The (10-10) surface of Ti2TaRu6Al3 (space group P-3m1) (11.1 Å film) was studied in r2SCAN, where its γ$_{surf}$ equals 2.82 J/m^2.